Calculated properties

| Formula | Space group | Theory | Remark | Energy of mixing from BaAl2O4 and BaGa2O4 in the C2 structure [meV/atom] |
|---|---|---|---|---|
| ordered BaAl1.5Ga0.5O4 | P1 | rev-vdW-DF2 | doubtful: it includes the strain energy of another functional's geometry | 4.280 |